formula & case & functional & remark & log10 of the pseudo-first-order Eyring rate constant per bond in s⁻¹ at 80 °C in pure water & log10 of the pseudo-first-order Eyring rate constant per bond in s⁻¹ at 160 °C in pure water \\
\hline
aqueous cleavage of the Sn-O bond of Sn(OH)3-OSn(OH)2CH3 (a cluster model of a tin-oxo resist) by water & hydrolysis in pure water, 3 additional explicit water molecules & LC-ωPBE-D3(BJ)/SMD//B3LYP-D4 & this method missed its lab check; the change with temperature is unreliable; the metal has fewer neighbors than in many solids, so may react far more easily than its film; the metal may hold too few waters; ωB97M-V's barriers on metals are below measured ones; forms with a further bridge, which can be much lower, were left out & 6.9 & 7.9 \\